Calculated properties

Q: What does r2SCAN give for Cs2Ba(TeO3)2 [R-3m]?
A: The static ε$_{r}$ is 10.

Q: What does r2SCAN+U, with HSE06's ε∞ give for K10Co4O9 [P1]?
A: The static ε$_{r}$ is 10.

Q: What does HSE06 give for epsilon-Ag$_{2}$V$_{4}$O$_{11}$?
A: The static ε$_{r}$ is 78.

Task: estimate the r2SCAN+U, with HSE06's ε∞ result for Zn$_{2}$MnTa$_{2}$O$_{8}$ [C2/c].
Answer: static ε$_{r}$ 18

Task: estimate the HSE06 result for Cu$_{2}$BeGeS$_{4}$ [I$\bar{4}$2m].
Answer: static ε$_{r}$ 8

Task: estimate the r2SCAN+rVV10, with HSE06's ε∞ result for CrO(PO$_{4}$) [P4/n].
Answer: static ε$_{r}$ 8

Task: estimate the PBEsol+U result for LiNb$_{2}$O$_{5}$ [Cmcm].
Answer: static ε$_{r}$ 16

Q: What does r2SCANh give for SrZr2O5 [Pnma]?
A: The static ε$_{r}$ is 17.

Task: estimate the r2SCAN result for ScInS$_{3}$ [I4$_{1}$/amd].
Answer: static ε$_{r}$ 13

Q: What does r2SCANh give for ordered AgIn$_{0.5}$Ga$_{0.5}$O$_{2}$ [C2/m]?
A: The static ε$_{r}$ is 9.

Task: estimate the r2SCANh result for Bi$_{2}$Mo$_{2}$O$_{9}$ [Pbcn].
Answer: static ε$_{r}$ 38
Experiment gives Bi2Mo2O9 (P21/c) a static permittivity of 38 (ceramic, at microwave frequency).

Q: What does HSE06 give for KSmPdO$_{3}$ [C2/m]?
A: The static ε$_{r}$ is 13.

Q: What does r2SCAN give for CuGa$_{2}$AsS$_{2}$ [I$\bar{4}$m2]?
A: The static ε$_{r}$ is 12.

Q: What does r2SCAN+U give for GaAl3O6 [R3]?
A: The static ε$_{r}$ is 11.

Task: estimate the r2SCANh result for Y2O2(O2) [C2/m].
Answer: static ε$_{r}$ 11

Q: What does r2SCAN0 give for Hf$_{2}$TiO$_{6}$ [P4$_{2}$/mnm]?
A: The static ε$_{r}$ is 39.